First-principles data

Task: estimate the r2SCAN+U+rVV10 result for AgCrI4 [C2/m].
Answer: site-projected magnetic moment of Cr 3.29 Bohr magnetons